First-principles data

rhombohedral Fe6SeO12 in R-3, No. 148 | DFT (r2SCAN) | net moment: 0.00 μB per atom
Re3HSe4 in C2/m | r2SCAN+rVV10 | energy of formation: -0.39 eV per atom
orthorhombic CoPdGe in Pnma, No. 62 | DFT (r2SCAN) | net moment: 0.27 μB per atom
tetragonal TlFeTe2 in I-4m2, No. 119 | hybrid DFT (HSE06) | calculated band gap: 0.64 eV [expt.: TlFeTe2 (phase not stated): band gap 0.42 eV (electrical conductivity vs temperature)]
monoclinic ScGaSb2 in P2/m, No. 10 | r2SCAN+rVV10 | density: 5.58 g/cm³ | cohesive energy: 3.67 eV/atom | states at Fermi level: 0.241 per eV per atom
rhombohedral NiZnAsBr in R-3m, No. 166 | r2SCAN+rVV10 | energy of formation: -0.48 eV per atom
orthorhombic Cu4PdO5 in Cccm, No. 66 | hybrid DFT (HSE06) | volume: 11.1 Å³ per atom
MoGeBi in C2/m | r2SCAN+rVV10 | energy of formation: -0.04 eV per atom
trigonal Mg2NbN3 in P-3m1, No. 164 | DFT (r2SCAN) | net moment: 0.00 μB per atom
ZnAl2S4 in I-4 | DD-r2SCANH with spin-orbit coupling | calculated band gap: 4.99 eV [expt.: ZnAl2S4 (layered hexagonal): band gap 4.36 eV]
monoclinic ZnGaGeN3 in Cc, No. 9 | DFT (r2SCAN) | volume: 11.4 Å³ per atom
monoclinic SbB2O3F3 in C2, No. 5 | r2SCAN+rVV10 | density: 3.72 g/cm³ | energy above competing phases: 32 meV/atom | cohesive energy: 5.47 eV/atom
trigonal LiMgSc5V2N8 in P3m1, No. 156 | DFT (r2SCAN) | largest atomic moment: 1.29 μB | magnetisation: 0.00 T | size of the spin polarisation at Fermi level: 0.00 % | lead of parallel spins over the best other order: -103 meV per magnetic atom
monoclinic Sn2Nb2O5 in P2_1/c, No. 14 | r2SCAN+rVV10 | volume: 15.4 Å³ per atom
triclinic Cu2ZrRuO6 in P1, No. 1 | DFT (r2SCAN) | volume: 11.0 Å³ per atom
rock-salt BaO in Fm-3m | diffusion Monte Carlo on cohesion (with LDA's fixed nodes) | cohesive energy by diffusion Monte Carlo: 5.12 eV per atom [expt.: cohesive energy 983 kJ/mol (298 K, standard enthalpy of atomisation)]
monoclinic SbAsTe3 in C2/m, No. 12 | DFT (r2SCAN) | electronic permittivity by r2SCAN: 27.03
tetragonal LiCd2InTe4 in I-42m, No. 121 | hybrid DFT (HSE06) | energy of formation: -0.68 eV per atom
monoclinic Ag3RhHfO5 in Pc, No. 7 | DFT (r2SCAN) | density: 8.11 g/cm³ | energy above competing phases: 44 meV/atom | cohesive energy: 4.90 eV/atom
monoclinic Zn3CoTaN4 in Pm, No. 6 | DFT (r2SCAN) | volume: 14.3 Å³ per atom
triclinic Zn4InP5 in P-1, No. 2 | r2SCAN+rVV10 | energy of formation: -0.25 eV per atom
Ba2OsC2 in C2/m | DFT (r2SCAN) | net moment: 0.00 μB per atom
monoclinic AgSbTe in P2_1/c, No. 14 | r2SCAN+rVV10 | bulk modulus: 40 GPa
rhombohedral Mo5Se8 in R3m, No. 160 | r2SCAN+rVV10 | volume: 21.7 Å³ per atom
monoclinic Cu2MnTiO6 in P2/m, No. 10 | r2SCAN+U | energy of formation: -1.85 eV per atom
(110) tetragonal Rb4Pd2O(AsO4)2 surface in P4_2/m, No. 84 | r2SCAN+rVV10 (remark: perhaps lowered by a distortion) | surface energy: 0.30 J/m²
YPt in Cmcm | DFT (r2SCAN) | density: 10.65 g/cm³ | energy above competing phases: 10 meV/atom | cohesive energy: 6.24 eV/atom | states at Fermi level: 0.68 per eV per atom
rhombohedral Sb4Te3 in R-3m, No. 166 | r2SCAN with spin-orbit coupling | inversion energy by r2SCAN (negative if inverted): -1.09 eV
tetragonal LaFeGa5Ge in P4mm, No. 99, double counting: fixed, bands: r2scan, kelvin: 600 | r2SCAN+DMFT at 600 K with a fixed double counting, paramagnetic | paramagnet's gap by DMFT: 0.0 eV | paramagnet's largest lasting local moment along one axis by DMFT: 1.23 μB | largest instantaneous local moment along one axis by DMFT: 1.97 μB
FeN in F-43m | DFT (r2SCAN) | relative energy of the rock-salt form: 226 meV per atom
Ta2MoFe6 in P63/mmc, double counting: fixed, bands: pbesol, kelvin: 600 | PBEsol+DMFT at 600 K with a fixed double counting, paramagnetic | paramagnet's gap by DMFT: 0.0 eV | mass enhancement by DMFT: 2.02 | electronic heat capacity coefficient γ by DMFT, per formula unit: 92.1 mJ/(mol K²) | paramagnet's largest lasting local moment along one axis by DMFT: 0.88 μB | largest instantaneous local moment along one axis by DMFT: 2.01 μB
monoclinic TiO2 in C2/c, No. 15 | DFT (r2SCAN) | shear modulus: 9 GPa | Young's modulus: 25 GPa [expt.: TiO2 (P42/mnm): shear modulus 111.5 GPa (polycrystal, 298 K, density 4250 kg/m3, read from graph); TiO2 (phase not stated): Young's modulus 290 GPa (ceramic)]